Calculated properties

1. zinc tin phosphide (ZnSnP14) in Pnma, orthorhombic: r2SCAN crystal density 3.02 g/cm³, cohesive energy of the solid 3.35 eV per atom
2. TiHCl in R-3m, rhombohedral: r2SCAN+rVV10 crystal density 3.59 g/cm³, decomposition energy (negative if stable) 51 meV per atom, cohesive energy of the solid 4.02 eV per atom, density of states at the Fermi energy 0.42 per eV per atom